Formula & Method & Remark & Result \\
\hline
ZnSnAs$_2$(110) deposited on BeTe(110) & DFT-HSE06 & not checked against measurements & valence-band edge of ZnSnAs$_2$ above that of BeTe 0.28 eV; conduction-band edge of ZnSnAs$_2$ above that of BeTe -1.43 eV \\
GaAs(100) deposited on LiOH(001) & r²SCAN+rVV10 with HSE06 band edges & - & valence-band edge of GaAs above that of LiOH 4.01 eV; conduction-band edge of GaAs above that of LiOH -0.87 eV \\